First-principles data

- anti-NiAs-type niobium nitride, under uniaxial strain of +0.75% in the [11̄00] direction: DFT-PBEsol density of electronic states g(E) within roughly 0.2 eV on either side of the Fermi level 0.208 states/eV per atom, avg. Fermi velocity vF 4.733 10⁵ m/s, E(ε) − E(0) 0.966 meV per atom, uniaxial stress (+ tensile, − compressive) 3.829 GPa